First-principles data

At the r2SCAN+U level, Be3Mn4Si3O12Se [P-43n] (T = 600 K) shows a lattice thermal conductivity of 4.9 W/m·K, a lattice thermal conductivity without isotope scattering of 4.9 W/m·K, a lattice thermal conductivity at a grain size of 100 nm of 3.1 W/m·K, a thermal diffusivity of the lattice of 1.7 mm²/s, an isochoric heat capacity per unit volume of 2.86 MJ/(m³ K) and a mode-heat-capacity-weighted average anharmonic linewidth as a percentage of frequency of 2.6.
At the r²SCAN level, Hf2TiPt4Sb4 [I-42m] (T = 600 K) shows a lattice thermal conductivity of 4.9 W/m·K, a lattice thermal conductivity without isotope scattering of 5.0 W/m·K, a lattice thermal conductivity at a grain size of 100 nm of 2.9 W/m·K, a thermal diffusivity of the lattice of 2.7 mm²/s, an isochoric heat capacity per unit volume of 1.83 MJ/(m³ K) and a mode-heat-capacity-weighted average anharmonic linewidth as a percentage of frequency of 1.0.
At the r²SCAN level, Ca5Si2N6 [C2/c] (T = 300 K) shows a lattice thermal conductivity of 2.3 W/m·K, a lattice thermal conductivity without isotope scattering of 2.4 W/m·K, a lattice thermal conductivity at a grain size of 100 nm of 2.1 W/m·K, a thermal diffusivity of the lattice of 1.1 mm²/s, an isochoric heat capacity per unit volume of 2.16 MJ/(m³ K) and a mode-heat-capacity-weighted average anharmonic linewidth as a percentage of frequency of 2.5.
At the r²SCAN level, MnZrSe3 [C2/m] (T = 300 K) shows a lattice thermal conductivity of 1.2 W/m·K, a lattice thermal conductivity without isotope scattering of 1.2 W/m·K, a lattice thermal conductivity at a grain size of 100 nm of 0.92 W/m·K, a thermal diffusivity of the lattice of 0.74 mm²/s, an isochoric heat capacity per unit volume of 1.63 MJ/(m³ K) and a mode-heat-capacity-weighted average anharmonic linewidth as a percentage of frequency of 6.2.